Computed values

double perovskite Ca₂MgWO₆(001), top layer a half layer of Ca₂O₂, then 2 O, from the bulk band edges
functional: DFT (r2SCAN)
ionization energy: 5.0 eV

Fe₂TiSi (Fm3̄m, cubic), substitutional B impurity at the Si site
functional: r2SCAN with HSE06 band edges
transition level ε(0/−) measured from the VBM: 0.00 eV
transition level ε(0/−) measured down from the CBM: 1.93 eV

SrTiN₂ (P4/nmm, tetragonal), substitutional Al impurity at the Ti site, at the chemical potential limit most favorable to the defect
functional: r2SCAN with HSE06 band edges
remark: further charges may be stable
formation energy with the Fermi level at midgap: 1.26 eV

β-Si₃N₄ (P6₃/m, hexagonal), substitutional C impurity at the N site neighboring a substitutional Hf impurity at the Si site
functional: DFT (r2SCAN)
binding energy of the complex (positive = bound) for C_N (q = +1) + Hf_Si (q = 0) → (C_N-Hf_Si) (q = +1): -0.42 eV
binding energy of the complex (positive = bound) for C_N (q = 0) + Hf_Si (q = 0) → (C_N-Hf_Si) (q = 0): -0.56 eV
binding energy of the complex (positive = bound) for C_N (q = -1) + Hf_Si (q = 0) → (C_N-Hf_Si) (q = -1): -0.27 eV

AgAlTe2 (I-42d), Ag vacancy
functional: r2SCAN+rVV10 with HSE06 band edges
transition level ε(0/−) measured from the VBM: 0.07 eV
transition level ε(0/−) measured down from the CBM: 2.05 eV

SrV4O9 (P4/n), (100) surface, ending in O over VO
functional: r2SCAN+U
vertical relaxation of surface oxygen (negative towards the centre of the slab): 0.47 angstrom

Ni2Sc2O7 (Fd-3m), (110) surface, ending in half a plane of O over half a plane of NiSc, half a plane of O and NiScO3, from the bulk band edges
functional: r2SCAN+U
ionization energy: 6.8 eV

Ba₅SnTe₆ (C2/m, monoclinic), antisite Te on the Sn sublattice, at the chemical potential limit most favorable to the defect
functional: r2SCAN+rVV10 with HSE06 band edges
remark: further charges may be stable
formation energy with the Fermi level at midgap: 1.35 eV

GaMo4Te4Se4 (F-43m), (111) surface, ending in Ga over Se, from the bulk band edges
functional: hybrid DFT (HSE06)
ionization energy: 5.9 eV

C₈H₁₂Cu₂O₈P₂(001) (P2₁/c, monoclinic), top layer H (out of H₂P), then H (out of HO), HO, a half layer of C, O (out of HO), HP (out of H₂P) and CH
functional: r2SCAN+rVV10
vertical relaxation of surface hydrogen (negative towards the centre of the slab): 0.18 angstrom

Sc₂RuAg₃(100) (P4/mmm, tetragonal), top layer a half layer of Sc₂Ag, then RuAg₂
functional: DFT (r2SCAN)
work function φ: 3.2 eV

Y₂Ni₂Au(001) (Cmmm, orthorhombic), top layer Ni₂Au, then 2 Y
functional: DFT (r2SCAN)
work function φ: 4.6 eV

Cu₂ZrSe₃ (P2₁/m, monoclinic)
functional: r2SCAN+rVV10
calculated monolayer energy gap: 0.55 eV
calculated smallest direct gap of the isolated layer: 0.56 eV

CsCuUSe₃(010) (Cmcm, orthorhombic), top layer Cs, then 2 Se
functional: r2SCAN+rVV10
directionally averaged tensile surface stress: -0.2 N/m

ZrN (Fm-3m), O migration by the vacancy mechanism, rock-salt, on N's site, paired with a vacancy of N
functional: DFT (r2SCAN)
migration energy (Em) for three-dimensional transport: 3.55 eV
highest saddle-point energy for solute jumps: 2.17 eV

cubic antiperovskite Ca₃GeO(210), top layer a half layer of CaGe, then Ca₂O, from the bulk band edges
functional: DFT (r2SCAN)
ionization energy: 2.6 eV

Hf₃AlN(001) (Cmcm, orthorhombic), top layer HfAl, then Hf and, on the other side, top layer Hf, then N
functional: DFT (r2SCAN)
mean surface excess energy per unit area: 2.11 J/m2
mean tensile surface stress averaged over in-plane directions: 3.2 N/m

MgB₄ (Pnma, orthorhombic), substitutional C impurity at the B site, 4c position, (x, y, z) = (0.22, 0.25, 0.85), growth chemical potentials minimizing the defect's E_form
functional: r2SCAN with HSE06 band edges
remark: further charges may be stable
defect formation energy of the +1 charge state for EF at the valence band edge: 1.22 eV

Cs₂GeCl₆ (Fm3̄m, cubic), substitutional Sb impurity at the Ge site
functional: r2SCAN+rVV10 with HSE06 band edges
emission linewidth at 300 K for hole capture by the 0 charge state: 0.49 eV

ferroelectric orthorhombic HfO₂, substitutional Sr impurity at the Hf site neighboring a substitutional Zr impurity at the Hf site
functional: hybrid DFT (HSE06)
remark: shallow levels aren't counted
lower limit of the stable charge-state range: -2 e

ZrNb3Sn2C2 (P3m1), (10-10) surface, ending in Sn (out of Nb2Sn) over ZrNb (out of ZrNbSn) and 2 C
functional: DFT (r2SCAN)
work function φ: 3.6 eV

CaGaO(BO₃) (Ccc2, orthorhombic), substitutional Mg impurity at the Ga site
functional: r2SCAN with HSE06 band edges
remark: further charges may be stable
photoluminescence linewidth at 300 K for recombination of a conduction-band electron with the defect in charge state 0: 0.72 eV

Sn(SeO3)2 (P21/c), (011) surface, ending in O over Se and O
functional: DFT (r2SCAN)
surface energy γ: 0.6 J/m2

Rb₂Mn₃O₄(201̄) (C2/c, monoclinic), top layer O, then MnO
functional: r2SCAN+U
surface energy γ: 0.6 J/m2

Co0.25Zn0.75TiO3 (R-3), random alloy
functional: r2SCAN+U
ΔEf: -2.6 eV/atom

Er₅Au₂Bi(101) (I4/mcm, tetragonal), top layer Er, then Er and Er and, on the other side, top layer Au, then Er
functional: DFT (r2SCAN)
mean surface excess energy per unit area: 1.25 J/m2
mean tensile surface stress averaged over in-plane directions: 0.6 N/m

Ba₂CrNbO₆(112̄2) (P6₃/mmc, hexagonal), top layer O (out of BaO₃), then a half layer of BaO, O, Nb, BaO₂ (out of BaO₃), Cr, BaO₃, Cr, BaO₃, Nb, O, BaO, O, Nb, BaO₃ and Cr, from the bulk band edges
functional: hybrid DFT (HSE06)
electron affinity (EA): 2.3 eV

Ba₂NdSbO₆ (R3̄, rhombohedral), substitutional Mg impurity at the Nd site
functional: r2SCAN with HSE06 band edges
remark: 4f levels left out
transition level ε(0/−) measured from the VBM: 0.97 eV
transition level ε(0/−) measured down from the CBM: 4.76 eV

Ca5Ga2Sb6 (Pbam), (010) surface, ending in half a plane of Ca over Ca and Sb, from the bulk band edges
functional: r2SCAN+rVV10
electron affinity (EA): 3.0 eV

mu-W₆Fe₇(101̄1), top layer a half layer of Fe, then 2 Fe
functional: DFT (r2SCAN)
work function φ: 4.3 eV

chalcopyrite BeSiN₂ (I4̄2d, tetragonal), antisite Be on the Si sublattice
functional: r2SCAN with HSE06 band edges
photoluminescence linewidth at 300 K for recombination of a conduction-band electron with the defect in charge state -1: 0.75 eV

CaGe₄O₉ (C2, monoclinic), Ge self-interstitial
functional: r2SCAN with HSE06 band edges
number of singly occupied orbitals in the +4 charge state: 0.00
number of singly occupied orbitals in the +2 charge state: 0.00
number of singly occupied orbitals in the +1 charge state: 1
number of singly occupied orbitals in the 0 charge state: 0.00
number of singly occupied orbitals in the -2 charge state: 0.00